First-principles data

a shorted metal-ferroelectric-metal structure of Pca2_1 Hf0.5Zr0.5O2(001) with V(110) as top and bottom electrodes (single-domain cation-ordered film of 8 cation layers, sharp interfaces, bcc V electrodes strained to the film lattice, P relative to cubic fluorite) was studied in spin-polarized r2SCAN+rVV10 on geometries relaxed without spin (remark: the same calculation in r2SCAN+rVV10 missed its lab check; includes any change in the interface's bonding), where its n-type SBH difference between polarization states (away from minus toward the electrode) equals 0.46 eV. Within LDA on r2SCAN+rVV10 geometries, a shorted metal-ferroelectric-metal structure of Pca2_1 Hf0.5Zr0.5O2(001) with C-terminated TaC(111) as top and bottom electrodes (8 cation planes thick, ordered alloy, rock-salt TaC strained to fit the film, single domain, polarization counted from cubic fluorite) (remark: the same calculation in r2SCAN+rVV10 missed its lab check; an electrode reconstructed; an interface reacted; includes any change in the interface's bonding) is found to have an n-type SBH difference between polarization states (away from minus toward the electrode) of -0.55 eV. Within RPBE on r2SCAN+rVV10 geometries, a shorted capacitor of wurtzite Al0.67Sc0.33N (0001) between Ti-ended TiN(111) electrodes (8 cation planes thick, ordered alloy with zigzag chains of the rarer cation, rock-salt TiN strained to fit the film, abrupt single-domain model, with Ru in place of the metal of the electrode's first plane at its top interface, at the top electrode) (remark: the same calculation in r2SCAN+rVV10 missed its lab check; the electrode is strained by up to 5.6%; an electrode reconstructed; includes any change in the interface's bonding) is found to have an n-type SBH difference between polarization states (away from minus toward the electrode) of -0.08 eV. Within r2SCAN+rVV10, (001)-oriented o-ZrO2 (Pca2_1) between two shorted SrVO3(001) electrodes terminated by SrO planes (thickness 8 cation planes, electrode cubic perovskite SrVO3 matched to the film lattice, ideal abrupt monodomain model, polarization measured from the cubic fluorite reference) (remark: this method missed its lab check; the electrode is strained by up to 6.3%; sensitive to spin; includes any change in the interface's bonding) is found to have an n-type SBH difference between polarization states (away from minus toward the electrode) of -0.57 eV and an effective interfacial screening length of -0.040 Å.